Ga2InN3 (P3m1), biaxially strained by -1.2% in the (0001) plane
functional: MN15-L
calculated band-gap energy: 0.68 eV

In4Rh3 (Cmmm)
functional: GGA-PBEsol
min. optical phonon freq. at Γ (imag. as negative): 73.01 cm⁻¹
λ_e-ph: 0.283
mean free path l_e of conduction electrons at 300 K: 11.54 nm

IrCo3Sb4Te4 (R3)
functional: GGA-PBEsol
speed of sound (shear waves, polycrystal): 2.913 km s⁻¹
Debye temperature Θ_D from the average sound velocity: 352.5 K

TiYN (P4/nmm)
functional: PBEsol+DMFT
largest persistent d-electron local moment in the paramagnet: 0.244 Bohr magnetons
instantaneous d-shell moment (maximum over sites): 1.585 Bohr magnetons
quasiparticle mass enhancement: 1.223

In2NaCl3 (Immm)
functional: BLYP
remark: doubtful: it relaxed to a cell whose proportions differ from the given one's by over 8%
CBM effective mass: 0.53 m0

AuCu2Al (Pmmm)
functional: GGA-PBEsol
remark: without LO-TO splitting
highest optical phonon frequency at Γ: 291 cm⁻¹

ScInN2 (R3m), +1.5% uniaxial strain along [0001]
functional: GGA-PBEsol
energy relative to the unstrained structure: 1.781 meV per atom
uniaxial stress (tension positive): 2.764 GPa

Cu5Rh (Cmmm), [100], [001] shear strain component = +3.6%
functional: GGA-PBEsol
min. optical phonon freq. at Γ (imag. as negative): 145.5 cm⁻¹

Sn2V2Y (I4/mmm)
functional: DFT-LDA
N(E) within ~0.2 eV of E_F: 0.511 states/eV per atom

NiIr2Ba (R-3m)
functional: PBEsol+DMFT
largest persistent d-electron local moment in the paramagnet: 0.179 Bohr magnetons
instantaneous d-shell moment (maximum over sites): 1.049 Bohr magnetons
quasiparticle mass enhancement: 1.227

Cu2VNbGe4 (P4mm)
functional: GGA-PBEsol
remark: doubtful
bulk resistivity at room temperature: 82.2 μΩ·cm

FePd7 (Fm-3m)
functional: TM
N(E) within ~0.2 eV of E_F: 1.167 states/eV per atom
near-E_F spin polarization: -48.78 %
largest single-site spin moment (m_max): 3.378 Bohr magnetons

Zn2AgAu2Ca (P-3m1), biaxially strained by -1% in the (0001) plane
functional: HSE
remark: without LO-TO splitting
highest optical phonon frequency at Γ: 185 cm⁻¹

Co2W (Fd-3m), in the unit cell of TaCo2
functional: HSE
total magnetic moment per atom: 1.49 μB per atom

ZnTiO3 (zinc metatitanate) (P-1), biaxially strained by +1% in the (001) plane
functional: GGA-PBEsol
min. optical phonon freq. at Γ (imag. as negative): 79.72 cm⁻¹
average ε_∞: 4.021
long-wavelength index of refraction (isotropic average): 2.005

GaMo6Ti (Amm2)
functional: GGA-PBEsol
isotropic shear modulus μ (Hill approximation): 93.48 GPa
E_Hill: 247.0 GPa
ν_H: 0.321
isotropic aggregate V_P: 6.128 km s⁻¹
speed of sound (shear waves, polycrystal): 3.146 km s⁻¹
Debye temperature Θ_D from the average sound velocity: 423.2 K

CdAgCsSe2 (Cmme)
functional: DD-r²SCANH
calculated band-gap energy: 3.22 eV

PdSr3Ba2 (Immm), biaxially strained by -1.6% in the (001) plane
functional: PET-OMAD-S (machine-learned potential)
min. optical phonon freq. at Γ (imag. as negative): 28.61 cm⁻¹

SnBe2GeP4 (I-4)
functional: SCAN0
calculated band-gap energy: 2.40 eV

ZnHgMg2Se4 (R3m)
functional: GGA-PBEsol
E_form: -0.80 eV/atom

MgTiF6 (magnesium fluorotitanate) (Fm-3m)
functional: HSE
mean atomic volume: 14.2 Å³ per atom

Cs3KH3Br (Pmmm)
functional: HSE
calculated band-gap energy: 3.53 eV

CsRbTeF4Br2 (I-4m2)
functional: HSE
bulk modulus: 12 GPa

Ga4CdZnO8 (F-43m)
functional: LMBJ
CBM effective mass: 0.35 m0

Ga2Co2Sr (I4/mmm)
functional: SevenNet-0 (machine-learned potential)
isotropic shear modulus μ (Hill approximation): 23.79 GPa
E_Hill: 64.58 GPa
elastic stiffness constant C11: 109.0 GPa
elastic stiffness constant C12: 48.31 GPa
elastic stiffness constant C13: 64.44 GPa
elastic stiffness constant C33: 108.1 GPa

Cd4SSe3 (R3m), biaxially strained by -1% in the (0001) plane
functional: r²SCAN+D3(BJ)
mean atomic volume: 27.2 Å³ per atom

LaYSi2 (Pmc21), in the unit cell of CaLaSi2
functional: WC
N(E) within ~0.2 eV of E_F: 0.692 states/eV per atom

Rb2HfCl2I4 (C2/m)
functional: HSE
E_form: -1.65 eV/atom

InRh2Mn (R-3m)
functional: r²SCAN
total magnetic moment per atom: 0.00 μB per atom

In2TeS (Pmn21)
functional: r²SCAN
remark: doubtful: the k-points may have missed a band edge, or a crossing of bands
calculated band-gap energy: 1.01 eV

Sn2GeSi (Pmm2), biaxially strained by +0.75% in the (001) plane
functional: GGA-PBEsol
mean atomic volume: 27.9 Å³ per atom

Bi4MgO8 (P-1)
functional: HSE
mean atomic volume: 15.3 Å³ per atom